{"compound": "Be2YN2Cl", "space_group": "P-6m2", "system": "+1.6% biaxial strain in the (0001) plane", "method": "GLLB-SC", "CBM effective mass [mₑ]": 1.21}
{"compound": "CdAlS2Cl", "space_group": "P2/m", "system": "at 3 GPa", "method": "r2SCAN meta-GGA", "CBM effective mass [mₑ]": 0.30}
{"compound": "matlockite (PbFCl)", "method": "GGA-PBEsol", "CBM effective mass [mₑ]": 0.42}
{"compound": "Al2O3", "space_group": "#160", "system": "uniaxial strain ∥ [0001]: +2.4%, transverse dimensions constant", "method": "PBE+D4", "CBM effective mass [mₑ]": 0.36}
{"compound": "Ga2LuAlO6", "space_group": "R3", "system": "-2% uniaxial strain along [0001]", "method": "GGA-PBE", "CBM effective mass [mₑ]": 0.31}
{"compound": "CaZn2O3", "space_group": "#156", "method": "GGA-PBEsol", "CBM effective mass [mₑ]": 0.27}
{"compound": "Cu2InGaO4", "space_group": "#12", "method": "DFT-LDA", "CBM effective mass [mₑ]": 0.45}
{"compound": "wolframite-type NiWO4", "method": "r2SCAN meta-GGA", "CBM effective mass [mₑ]": 1.02}